Computed values

Sr2MgCu3As4 (C222) by HSE06 => density of states within about 0.4 eV of the Fermi energy 0.098 states/eV per atom
NbWRh2Ni4 (Cmmm) by LDA (VWN) => density of states within about 0.4 eV of the Fermi energy 0.933 states/eV per atom
TiNb2Al2 (P4/mbm) by HISS => density of states within about 0.4 eV of the Fermi energy 0.472 states/eV per atom
MnFe2Co2Ni7 (P4/mmm), Ru(Fe) center, 1 out of 8 by BEEF-vdW => density of states within about 0.4 eV of the Fermi energy 0.907 states/eV per atom, spin polarization near the Fermi level -26.27 %, net spin magnetic moment per cell 62.47 μB, maximum local spin moment 3.272 μB
Cu2AlS3 (Cc), Ga(Al) center, 1 out of 6 by r²SCAN => density of states within about 0.4 eV of the Fermi energy 0.504 states/eV per atom
HfZrC2 (P3m1), Ta substituting for Zr (site 2 of 3), 1 in 9 by LDA => density of states within about 0.4 eV of the Fermi energy 0.162 states/eV per atom
BaRhPdBi2 (P-1), Si(Bi) center (5-fold site), 1 out of 12 by r²SCAN => density of states within about 0.4 eV of the Fermi energy 0.570 states/eV per atom
Ti4SiC2Sb (P-6m2) by MS-B86bl => density of states within about 0.4 eV of the Fermi energy 0.500 states/eV per atom
Pd2CuAl4 (P4/mmm), Ga(Al) center, 1 out of 16 by BEEF-vdW => density of states within about 0.4 eV of the Fermi energy 0.299 states/eV per atom
α-Sr2VO4 (I4/mmm) by r2SCAN+rVV10 => density of states within about 0.4 eV of the Fermi energy 0.262 states/eV per atom, spin polarization near the Fermi level 94.20 %, maximum local spin moment 0.851 μB
CsKPt2O4 (Pm), Rb(Cs) center, 1 out of 4 by GGA-PBEsol (remark: doubtful: it relaxed to a cell whose proportions differ from the given one's by over 8%) => density of states within about 0.4 eV of the Fermi energy 0.546 states/eV per atom
Mn2Co4Au2N (I4/mmm) by r²SCAN => density of states within about 0.4 eV of the Fermi energy 0.620 states/eV per atom, spin polarization near the Fermi level -31.17 %, maximum local spin moment 3.246 μB